Calculated properties

r2SCAN meta-GGA run on Y2Pd2Pb (No. 127) finished: shear modulus = 30.9 GPa, Young's modulus = 83.2 GPa, Poisson ratio = 0.35, density = 8.85 g/cm³, hydrostatic bulk modulus = 89.6 GPa, universal anisotropy index = 0.09
r²SCAN+rVV10 run on La8As3SeS4 (No. 166) finished: shear modulus = 44.6 GPa, Young's modulus = 113 GPa, Poisson ratio = 0.26, density = 5.90 g/cm³, hydrostatic bulk modulus = 79.0 GPa, universal anisotropy index = 1.5
r2SCAN meta-GGA run on V2AuAl (No. 123) finished: shear modulus = 48.1 GPa, Young's modulus = 130 GPa, Poisson ratio = 0.35, density = 9.04 g/cm³, hydrostatic bulk modulus = 144 GPa, universal anisotropy index = 28
r2SCAN meta-GGA run on La2FeN3 (No. 15) finished: shear modulus = 66.6 GPa, Young's modulus = 170 GPa, Poisson ratio = 0.28, density = 6.85 g/cm³, hydrostatic bulk modulus = 121 GPa, universal anisotropy index = 0.43